Crystal	Case	Theory	Remark	Transition-state Bader charge of the reacting W atom [e]	Transition-state Bader charge of the reacting Si atom [e]	Transition-state Bader charge of the reacting Cl atom [e]
bare W(110)	reaction Si2Cl6 → Si(SiCl3)Cl2* + Cl* at a full inhibitor layer of (dimethylamino)trimethylsilane (bound by SiMe3(NMe2) → SiC5H14N* + ½ H2; 2.0 per nm²), less one molecule per cell,, 1.48 nm² cell	r2SCAN+rVV10	an unconfirmed saddle; other bonds change too	0.10	0.92	-0.74